Computed values

With HSE06, we obtain for ZnSb2O4 (C2/m) a min[E$_{CB2}$(k) − E$_{CB1}$(k)] for k near the CBM (HSE06, up to 5 eV) of 0.37 eV and a limited electron m*$_{DOS}$ (HSE06) of 0.96 m₀.
Calculations on Cu2ZnGaSi2P3S3 (P31) with HSE06 yield a min[E$_{CB2}$(k) − E$_{CB1}$(k)] for k near the CBM (HSE06, up to 5 eV) of 0.01 eV and a limited electron m*$_{DOS}$ (HSE06) of 1.30 m₀.
Calculations on InZnPS (R3m, No. 160) with HSE06 yield a min[E$_{CB2}$(k) − E$_{CB1}$(k)] for k near the CBM (HSE06, up to 5 eV) of 1.21 eV.
Calculations on SiTeS (P2$_1$/c, No. 14) with HSE06 yield a min[E$_{CB2}$(k) − E$_{CB1}$(k)] for k near the CBM (HSE06, up to 5 eV) of 0.00 eV and a limited electron m*$_{DOS}$ (HSE06) of 1.90 m₀.
With HSE06, we obtain for Sb$_2$TeS$_2$ (Pnma, No. 62) (carriers: electrons) a min[E$_{CB2}$(k) − E$_{CB1}$(k)] for k near the CBM (HSE06, up to 5 eV) of 0.05 eV and a limited electron m*$_{DOS}$ (HSE06) of 0.83 m₀.
With HSE06, we obtain for Sc$_4$C$_3$ (I$\bar{4}$3d, No. 220) a min[E$_{CB2}$(k) − E$_{CB1}$(k)] for k near the CBM (HSE06, up to 5 eV) of 0.00 eV and a limited electron m*$_{DOS}$ (HSE06) of 0.94 m₀.
With HSE06, we obtain for MgZnTe2 (R3m) (carriers: electrons) a min[E$_{CB2}$(k) − E$_{CB1}$(k)] for k near the CBM (HSE06, up to 5 eV) of 1.42 eV.
Calculations on CdHfF6 (Fm-3m) with HSE06 yield a min[E$_{CB2}$(k) − E$_{CB1}$(k)] for k near the CBM (HSE06, up to 5 eV) of 1.78 eV.
Calculations on ordered BeSn$_{0.5}$Si$_{0.5}$P$_2$ (P$\bar{4}$m2, No. 115) with HSE06 yield a min[E$_{CB2}$(k) − E$_{CB1}$(k)] for k near the CBM (HSE06, up to 5 eV) of 0.43 eV.
Calculations on GaSiSe (R$\bar{3}$m, No. 166) with HSE06 yield a min[E$_{CB2}$(k) − E$_{CB1}$(k)] for k near the CBM (HSE06, up to 5 eV) of 0.29 eV and a HSE06 mean in-plane electron mass m*$_∥$ of 0.16 m₀.
With HSE06, we obtain for AlScCO (P6$_3$mc, No. 186) a min[E$_{CB2}$(k) − E$_{CB1}$(k)] for k near the CBM (HSE06, up to 5 eV) of 0.06 eV and a limited electron m*$_{DOS}$ (HSE06) of 1.77 m₀.
With HSE06, we obtain for BeLiP (Pnma, No. 62) a min[E$_{CB2}$(k) − E$_{CB1}$(k)] for k near the CBM (HSE06, up to 5 eV) of 0.00 eV and a limited electron m*$_{DOS}$ (HSE06) of 2.05 m₀.
Calculations on Be3SiAs2Se2 (P-4m2) with HSE06 yield a min[E$_{CB2}$(k) − E$_{CB1}$(k)] for k near the CBM (HSE06, up to 5 eV) of 0.11 eV.
With HSE06, we obtain for rock-salt CaTe (Fm$\bar{3}$m, No. 225) a min[E$_{CB2}$(k) − E$_{CB1}$(k)] for k near the CBM (HSE06, up to 5 eV) of 1.84 eV.
With HSE06, we obtain for Sc2Al4C3O3 (P-6m2) a min[E$_{CB2}$(k) − E$_{CB1}$(k)] for k near the CBM (HSE06, up to 5 eV) of 0.12 eV and a limited electron m*$_{DOS}$ (HSE06) of 1.54 m₀.
With HSE06, we obtain for Ba3MgCd5As6 (I-4m2) (carriers: both) a min[E$_{CB2}$(k) − E$_{CB1}$(k)] for k near the CBM (HSE06, up to 5 eV) of 0.07 eV, a HSE06 hole effective mass along the lightest direction of 0.08 m₀, a HSE06-calculated hole mass m$_h$ along the highest-mass direction of 1.14 m₀, an assured DOS mass m$_d$* for holes from HSE06 of 0.44 m₀, a valence-band N$_v$*K* at the HSE06 level of 3.2 and an assured N$_v$*K* for holes (HSE06) of 3.2.